DFT results

| formula | symmetry | method | formation energy [eV/atom] |
|---|---|---|---|
| rhombohedral GaIn₄P₄Sb | R3m, no. 160 | PBEsol | -0.15 |